Task: estimate the r2SCAN+U result for ferroaxinite (Al₂FeCa₂HSi₄BO₁₆).
Answer: spacing between the uppermost valence band and the next one of like spin 0.00 eV and separation of the valence-band edges of the two spin channels 1.42 eV

Task: estimate the r2SCAN+U result for MnKCl₃ in P4/mbm.
Answer: spacing between the uppermost valence band and the next one of like spin 0.00 eV

Task: estimate the r2SCAN+U result for CrSO₄ in Cmcm.
Answer: spacing between the uppermost valence band and the next one of like spin 0.00 eV

Task: estimate the r2SCAN+rVV10 result for GdTlS₂ in R3̄m.
Answer: spacing between the uppermost valence band and the next one of like spin 1.00 eV